Computed values

SG4 predicts that Ti2TaNbC3 [R3m] has a theoretical band gap of 0.00 eV.
HSE06+D3 gives a 2D form of rhombohedral ScBiTe$_3$ [R3m, rhombohedral] (2-layer slab) (remark: doubtful) a theoretical band gap of 0.35 eV.
HSE06 gives a thin film exposing the (010) face of RhIrW (about 9 Å thick, orientation given in the ordered crystal's axes, with ruthenium in place of the outermost iridium) a theoretical band gap of 0.00 eV.
HSE06 predicts that orthorhombic Sn$_2$RhLa [Cmcm, orthorhombic] has a theoretical band gap of 0.00 eV.
HSE06+D3 gives a 2D form of monoclinic SnHfS$_4$ [P2$_1$/m, monoclinic] (1 layer thick) a theoretical band gap of 2.22 eV.
HSE12s predicts that tetragonal Al$_2$CuSc$_3$ [P4/mmm, tetragonal] has a theoretical band gap of 0.00 eV.
sX-LDA gives triclinic SnRbCl$_2$I [P-1, triclinic] a theoretical band gap of 2.45 eV.
r2SCAN gives BaZnAl3 [I-4m2] a theoretical band gap of 0.00 eV.
optB88-vdW gives orthorhombic Zn$_2$MoTi$_3$ [Cmmm, orthorhombic] a theoretical band gap of 0.00 eV.
HSE06 predicts that the (110) face of tetragonal LaMg$_8$ [I4/mmm, tetragonal] (film thickness 13.6 Å) has a theoretical band gap of 0.00 eV.
SG4 gives the (100) surface of Cu5Ge [C2/m] (15.3 Å film) a theoretical band gap of 0.00 eV.
HSEsol predicts that a thin film exposing the (110) face of Al$_3$Ni$_2$Mn (approximately 8 Å thick, with Ga on the outermost Al sites) has a theoretical band gap of 0.00 eV.
HISS predicts that the (010) surface of HgZnS2 [Cm] (3.9 Å film) has a theoretical band gap of 3.18 eV.
HISS+SOC gives IrPtSi [F-43m] a theoretical band gap of 0.00 eV.
DD-PBE0 gives orthorhombic AgFrS [Cmcm, orthorhombic] a theoretical band gap of 3.24 eV.
HSE06 gives orthorhombic Cd$_3$ZnHf$_2$Mg$_2$ [Fmmm, orthorhombic] a theoretical band gap of 0.00 eV.
HSE06 predicts that trigonal Al$_3$CoRu$_2$ [P-3m1, trigonal] has a theoretical band gap of 0.00 eV.
r2SCAN predicts that a thin film exposing the (101) face of Pd$_2$Pt$_4$Mg$_2$B (roughly 9 Å in thickness, a {111} face of the cubic parent, outermost magnesium substituted with mercury) has a theoretical band gap of 0.00 eV.
PBEsol gives the (010) face of orthorhombic NiTaGe [Pnma, orthorhombic] (film thickness 5.6 Å) a theoretical band gap of 0.00 eV.
HSE06 predicts that monoclinic ScSeS [C2/m, monoclinic] has a theoretical band gap of 0.93 eV.
HSE06 predicts that the (100) face of orthorhombic MoV [Pmmn, orthorhombic] (film thickness 9.2 Å) has a theoretical band gap of 0.00 eV.
r2SCAN predicts that the (101) face of tetragonal ZnPt$_5$Ta$_4$ [P4/mmm, tetragonal] (film thickness 5.6 Å) has a theoretical band gap of 0.00 eV.
HSE06 gives monoclinic Sc$_4$AsTe$_4$ [C2/m, monoclinic] a theoretical band gap of 0.00 eV.
PBEsol predicts that the (10-10) face of rhombohedral In$_4$Ag$_2$PdBa [R-3m, rhombohedral] (film thickness 4.0 Å) has a theoretical band gap of 0.00 eV.